Computed values

* Ge3SiO8 [Cmmm, No. 65], (001) biaxial strain, ε = +1%: GGA-PBEsol (remark: without LO-TO splitting) highest optical phonon frequency at Γ 826 cm^-1
* ZrNbSr2O6 [P4/mmm, No. 123]: MACE-MPA-0 (machine-learned potential) (remark: without LO-TO splitting) highest optical phonon frequency at Γ 653 cm^-1
* Sn2STe [P4/mmm], at 1 GPa: r²SCAN (remark: without LO-TO splitting) highest optical phonon frequency at Γ 104 cm^-1
* Al4Ag3Ti7 [P4mm, No. 99]: MACE-MPA-0 (machine-learned potential) (remark: without LO-TO splitting) highest optical phonon frequency at Γ 317 cm^-1
* NaRhPtBi [F-43m]: MACE-MPA-0 (machine-learned potential) (remark: without LO-TO splitting) highest optical phonon frequency at Γ 226 cm^-1
* lanthanum yttrium oxide [P3m1, No. 156], (10-10) biaxial strain, ε = -1.5%: DFT-LDA (remark: without LO-TO splitting) highest optical phonon frequency at Γ 518 cm^-1
* Nb3TaAs2P2 [Cm, No. 8], -2.4% [010] uniaxial strain: GGA-PBE (remark: without LO-TO splitting) highest optical phonon frequency at Γ 384 cm^-1
* TiFe2PbO6 [R3, No. 146]: PET-OMat-S (machine-learned potential) (remark: without LO-TO splitting) highest optical phonon frequency at Γ 635 cm^-1